Formula, Space group, Case, Functional, Lattice constant a [Å], Lattice constant c [Å], Mean distance from the doped site to its 6 nearest neighbours [Å], Change in volume per atom [%]
rutile VO2, P42/mnm, "Bi substituting for V, 1 in 8", PBEsol, 4.597, 2.921, 2.227, 7.059